DFT results

Task: estimate the EAM (force field) result for PtCu2Al3 in P4/mmm (remark: doubtful: it relaxed to a cell whose proportions differ from the given one's by over 8%).
Answer: single-crystal elastic constant C11 61.76 GPa, single-crystal elastic constant C12 99.08 GPa, single-crystal elastic constant C13 86.11 GPa, single-crystal elastic constant C33 181.8 GPa and single-crystal elastic constant C44 42.83 GPa

Task: estimate the DFT-r2SCAN result for tetragonal hafnium vanadium antimonide HfVSb in I4/mmm, no. 139 (ε_biax = -0.5% in the (110) plane).
Answer: V/N 19.0 Å^3/atom

Q: What does PET-OMat-S (machine-learned potential) give for triclinic molybdenum ruthenium telluride Mo2RuTe4 in P-1, no. 2 (remark: without LO-TO splitting)?
A: The highest Γ-point phonon frequency is 276 cm^-1.

Q: What does DFT-PBEsol give for Mg2AuAlTe4 in I-42m?
A: The bulk modulus is 45 GPa.

Task: estimate the LAK result for BaAl2ZrO6 in P4/mmm.
Answer: V/N 10.7 Å^3/atom

Q: What does GW (G0W0@r2SCAN) give for orthorhombic HgAgSI in Pmma, no. 51?
A: The calculated VBM–CBM gap is 2.32 eV.

As measured, Cu2CdSnS4 (I-42m) has a band gap of 1.38 eV (tetragonal).
Q: What does DFT (LDA) give for stannite Cu2CdSnS4 in I-42m?
A: The calculated VBM–CBM gap is 0.00 eV.

Q: What does OFR2 give for tetragonal In5CuS4Se4 in P-42m, no. 111?
A: The E_f is -0.61 eV per atom.

Task: estimate the DFT-HSE06 result for orthorhombic barium strontium oxide Ba3SrO4 in Cmmm, no. 65.
Answer: calculated VBM–CBM gap 3.39 eV

Task: estimate the DFT-r2SCAN result for tetragonal Tl2SeCl4Br2 in I4/mmm, no. 139 (ε_biax = +3% in the (001) plane).
Answer: V/N 29.3 Å^3/atom

In experiments on unstrained MoN (hexagonal), the density is 9.18 g/cm³ (theoretical (full) density).
Q: What does DFT-r2SCAN give for hexagonal molybdenum mononitride in P6_3/mmc, no. 194 (ε_biax = -0.5% in the (11-20) plane)?
A: The lattice parameter a is 2.838 angstrom, the length of lattice vector c is 11.33 angstrom, the D_calc is 9.201 g/cm³, the nearest-neighbor distance averaged over all atoms is 2.148 angstrom, the min. Mo–1NN distance is 2.130 angstrom and the longest center-to-vertex distance in the Mo coordination polyhedron is 2.205 angstrom.

Task: estimate the BLYP+D3 result for tetragonal sodium magnesium tin sulfide Na2MgSnS4 in I-42m, no. 121 (remark: without LO-TO splitting).
Answer: highest Γ-point phonon frequency 372 cm^-1

Task: estimate the GW (G0W0@r2SCAN) result for scheelite-type BaWO4 in I41/a (-2.4% uniaxial strain along [001]).
Answer: calculated VBM–CBM gap 7.19 eV

Q: What does GW (G0W0@PBEsol) give for tetragonal Al2GeTe in I-42d, no. 122 (pressurized to 4 GPa)?
A: The calculated VBM–CBM gap is 1.49 eV.

Task: estimate the DFT (LDA) result for tetragonal cobalt palladium silicide CoPd7Si2 in I4/mmm, no. 139.
Answer: magnetic moment per atom 0.25 μB/atom

Task: estimate the DFT-PBEsol result for Zr5TaRu8Ga2 in P2/m.
Answer: V/N 15.8 Å^3/atom